Crystal	Space group	Theory	Result
monoclinic PaCo2Tl3O6	C2/m	r2SCAN+U	electron mass parallel to the a-axis 0.32 m₀; b-axis electron effective mass 0.36 m₀; effective mass of electrons along the ab-plane normal 3.8 m₀
rhombohedral HgMgS2	R3m	r²SCAN	electron eff. mass (ab plane) 0.14 m₀; electron effective mass m_e* along the c direction 0.20 m₀
monoclinic Fe2CaBr8	C2/m	r2SCAN+U+rVV10	electron effective mass m_e* along the c direction 5.3 m₀; b-axis electron effective mass 12 m₀
tetragonal MoGd2O6	I41/acd	r²SCAN	electron eff. mass (ab plane) 2.5 m₀
monoclinic IrSbAs	P21/c	r²SCAN	conduction-band effective mass at 11° from the a axis 0.53 m₀; b-axis electron effective mass 1.1 m₀; electron effective mass at 11° from the normal to the ab plane 2.0 m₀
orthorhombic AgCuRb2H4	Fddd	r²SCAN	electron mass parallel to the a-axis 0.27 m₀; b-axis electron effective mass 0.49 m₀; electron effective mass m_e* along the c direction 0.61 m₀
monoclinic Fr2SiS3	C2/m	r2SCAN+rVV10	m_e* at 20° from [101] 0.74 m₀; m_e* at 2° from [10−1] 2.4 m₀; b-axis electron effective mass 2.6 m₀
monoclinic BeCsBr3	C2/m	r2SCAN+rVV10	m_e* at 5° from [101] 0.34 m₀; electron mass transverse to that direction 0.36 m₀
Li4TiOsO6	C2	r²SCAN	m_e* at 6° from [101] 14 m₀; b-axis electron effective mass 15 m₀; m_e* at 5° from [10−1] 28 m₀
triclinic C16H18OS	P-1	r2SCAN+rVV10	conduction-band effective mass at 4° from the a axis 4.1 m₀; m_e* at 16° from the (010) plane normal 34 m₀
triclinic C14H11CrNO2	P-1	r2SCAN+rVV10	m_e* at 6° from [101] 5.1 m₀; m_e* at 9° from [10−1] 15 m₀
monoclinic GdSBr	P21/c	r2SCAN+rVV10	electron effective mass m_e* along the c direction 3.2 m₀; b-axis electron effective mass 7.6 m₀; conduction-band effective mass along the bc-plane normal 31 m₀